First-principles data

r2SCAN meta-GGA predicts that a Zn atom (bonded to 4 O; 3.45 Å from the defect) at interstitial H (charge -1; as H on metal; nearest metals In at 1.9 Å, In at 2.0 Å, Zn at 2.2 Å, Ga at 3.2 Å and Zn at 3.3 Å) in reduced-density amorphous InGaZnO<sub>4</sub> (ρ = 5.53 g cm⁻³) (remark: not checked against measurements; a learned potential made the glass; usually not the lowest form at this charge; without the cell's charged background, about 0.2 eV higher per unit of positive charge; with the core hole its sign may differ) has an initial-state chemical shift of the Zn 1s binding energy from its mean in the defect-free film of 0.02 eV and an initial-state zinc 1s core-electron binding energy minus that of the same atom without the defect of -0.06 eV.